We ran r2SCAN meta-GGA on In$_3$Au$_4$Sb (Pmm2, orthorhombic) and found that its 5s orbital population per Sb atom (occupied states) is 1.8, its antimony 5s band centre (filled states only, Fermi level at zero) is -9.26 eV, its 5p orbital population per Sb atom (occupied states) is 3.3 and its antimony 5p band centre (filled states only, Fermi level at zero) is -3.69 eV.